First-principles data

Within DFT (r2SCAN), orthorhombic NiSc$_{2}$Si$_{3}$ in Fmmm is found to have a shear modulus μ of 76 GPa and an elastic modulus of 187 GPa.
triclinic Mg$_{2}$B$_{2}$O$_{5}$ in P$\bar{1}$ was studied in hybrid DFT (HSE06), where its theoretical min. direct gap equals 7.26 eV.
Within DFT (r2SCAN), monoclinic Fe$_{2}$P$_{5}$O$_{16}$ in P2/c is found to have an incompressibility of 43 GPa.
trigonal Cu$_{12}$CO$_{16}$P$_{3}$ in P3m1 was studied in DFT (r2SCAN) (remark: the magnetic order is undecided), where its net magnetic moment μ equals 0.03 μ_B/atom.
orthorhombic Rh$_{5}$V$_{2}$Si in Pbam was studied in DFT (r2SCAN), where its mass density equals 10.03 g/cm^3, its decomposition energy ΔE$_{d}$ (compound minus competing phases) equals -16 meV per atom, its cohesive energy equals 5.75 eV atom⁻¹ and its DOS at E$_{F}$ equals 0.76 per eV per atom.
monoclinic Ag$_{2}$GeS$_{3}$ in P2$_{1}$/c was studied in DFT (r2SCAN), where its net magnetic moment μ equals 0.00 μ_B/atom.
Within DD-r²SCANH with spin-orbit coupling, Zn3(AsO4)(BO3) in Pna21 is found to have a smallest vertical gap relative to the band gap E$_{g}$, both from DD-r2SCANH of 0.22 eV.
BaMg4Si2 in P42/mnm was studied in DFT (r2SCAN), where its net magnetic moment μ equals 0.00 μ_B/atom.